Calculated properties

When a Ga atom (bonded to 5 O; 3.96 Å from the defect) at an O vacancy holding one H (charge -1; as H on metal; the missing O was bonded to 1 In, 1 Ga and 1 Zn; nearest metals Ga at 1.4 Å, In at 1.7 Å, Zn at 2.2 Å, Zn at 3.3 Å and In at 3.5 Å) in amorphous InGaZnO4 is calculated with r2SCAN (remark: not checked against measurements; a learned potential made the glass; metals trap two of the electrons, and in HSE06 such forms are almost never as stable as charge +1; without the cell's charged background, about 0.2 eV higher per unit of positive charge; with the core hole its sign may differ), the initial-state Ga 1s core-level binding energy shift relative to the Ga average in the defect-free film is -0.60 eV and the change in the atom's initial-state Ga 1s binding energy on introducing the defect is 0.08 eV.